First-principles data

| Compound | System | Theory | Remark | Result |
|---|---|---|---|---|
| gaseous CrO2F2 | name: difluorodioxochromium | ωB97X-D3(BJ) | - | Hirshfeld charge of the chromium atom 0.89 e; Hirshfeld partial charge on each oxygen atom -0.23 e; Hirshfeld partial charge on each fluorine atom -0.22 e |
| gaseous CrOCl3⁺ | singlet, cation of: trichlorooxochromium | ωB97X-D3(BJ) | - | Hirshfeld charge of the chromium atom 0.72 e; Hirshfeld charge of the oxygen atom -0.08 e; Hirshfeld partial charge on each chlorine atom 0.12 e |
| gaseous CrS3⁺ | doublet, rearranged, cation of: chromium trisulfide | ωB97X-D3(BJ) | - | Hirshfeld charge of the chromium atom 0.63 e; algebraically smallest Hirshfeld charge of an individual sulfur atom 0.10 e; highest net charge on an individual sulfur atom from Hirshfeld population analysis 0.14 e; Hirshfeld spin density on Cr 3.35; lowest Hirshfeld spin population among the sulfur atoms -1.25; highest S Hirshfeld spin population -0.53 |
| gaseous CrOF3⁻ | triplet, anion of: trifluorooxochromium | ωB97X-D3(BJ) | - | Hirshfeld charge of the chromium atom 0.62 e; Hirshfeld charge of the oxygen atom -0.46 e; Hirshfeld partial charge on each fluorine atom -0.39 e; Hirshfeld spin density on Cr 1.87; Hirshfeld spin density on O -0.05; Hirshfeld spin density on each fluorine atom 0.06 |
| gaseous CrOCl⁺ | triplet, cation of: chlorooxochromium | ωB97X-D3(BJ) | a ground state's spin is unsure | Hirshfeld charge of the chromium atom 1.12 e; Hirshfeld charge of the oxygen atom -0.11 e; Hirshfeld charge of the chlorine atom -0.02 e; Hirshfeld spin density on Cr 2.26; Hirshfeld spin density on O -0.32; Hirshfeld spin density on Cl 0.06 |
| gaseous CrMe⁻ | quintet, anion of: methylchromium | ωB97X-D3(BJ) | - | Hirshfeld charge of the chromium atom -0.54 e; total Hirshfeld charge of the methyl group -0.46 e; Hirshfeld spin density on Cr 4.01; Hirshfeld spin population on CH₃ -0.01 |
| gaseous CrS2⁻ | quartet, anion of: chromium disulfide | ωB97X-D3(BJ) | - | Hirshfeld charge of the chromium atom 0.23 e; Hirshfeld partial charge on each sulfur atom -0.61 e; Hirshfeld spin density on Cr 3.55; Hirshfeld spin density on each sulfur atom -0.27 |
| gaseous CrOF | name: fluorooxochromium | ωB97X-D3(BJ) | - | Hirshfeld charge of the chromium atom 0.72 e; Hirshfeld charge of the oxygen atom -0.38 e; Hirshfeld charge of the fluorine atom -0.34 e; Hirshfeld spin density on Cr 3.17; Hirshfeld spin density on O -0.20; Hirshfeld spin density on F 0.03 |
| gaseous CrO2H2⁺ | doublet, rearranged, cation of: dihydridodioxochromium | ωB97X-D3(BJ) | - | Hirshfeld charge of the chromium atom 1.07 e; algebraically smallest Hirshfeld charge of an individual oxygen atom -0.24 e; highest net charge on an individual oxygen atom from Hirshfeld population analysis -0.12 e; algebraically smallest Hirshfeld charge of an individual hydrogen atom 0.02 e; highest net charge on an individual hydrogen atom from Hirshfeld population analysis 0.27 e; Hirshfeld spin density on Cr 1.13 |
| gaseous Cr(PF3)⁻ | sextet, anion of: (trifluorophosphine)chromium | ωB97X-D3(BJ) | - | Hirshfeld charge of the chromium atom -0.62 e; Hirshfeld charge on the PF3 ligand -0.38 e; Hirshfeld spin density on Cr 4.53; Hirshfeld spin population on the trifluorophosphine ligand 0.47 |
| gaseous CrBr2⁻ | sextet, anion of: chromium dibromide | ωB97X-D3(BJ) | - | Hirshfeld charge of the chromium atom 0.03 e; Hirshfeld partial charge on each bromine atom -0.51 e; Hirshfeld spin density on Cr 4.79; Hirshfeld spin density on each bromine atom 0.10 |
| gaseous Cr(acac) | name: (acetylacetonato)chromium | ωB97X-D3(BJ) | - | Hirshfeld charge of the chromium atom 0.34 e; total Hirshfeld charge of the acac fragment -0.34 e; Hirshfeld spin density on Cr 4.80; Hirshfeld spin population on the acetylacetonato ligand 0.20 |
| gaseous CrCl2 | name: chromium dichloride | ωB97X-D3(BJ) | - | Hirshfeld charge of the chromium atom 0.59 e; Hirshfeld partial charge on each chlorine atom -0.29 e; Hirshfeld spin density on Cr 3.89; Hirshfeld spin density on each chlorine atom 0.06 |
| gaseous CrOF4⁺ | doublet, rearranged, cation of: tetrafluorooxochromium | ωB97X-D3(BJ) | - | Hirshfeld charge of the chromium atom 1.01 e; Hirshfeld charge of the oxygen atom 0.15 e; algebraically smallest Hirshfeld charge of an individual fluorine atom -0.13 e; highest net charge on an individual fluorine atom from Hirshfeld population analysis 0.21 e; Hirshfeld spin density on Cr 1.74; Hirshfeld spin density on O -0.70 |
| gaseous CrOBr2⁻ | quartet, anion of: dibromooxochromium | ωB97X-D3(BJ) | - | Hirshfeld charge of the chromium atom 0.37 e; Hirshfeld charge of the oxygen atom -0.51 e; Hirshfeld partial charge on each bromine atom -0.43 e; Hirshfeld spin density on Cr 2.98; Hirshfeld spin density on O -0.09; Hirshfeld spin density on each bromine atom 0.06 |
| gaseous CrF⁻ | quintet, anion of: chromium monofluoride | ωB97X-D3(BJ) | - | Hirshfeld charge of the chromium atom -0.54 e; Hirshfeld charge of the fluorine atom -0.46 e; Hirshfeld spin density on Cr 3.95; Hirshfeld spin density on F 0.05 |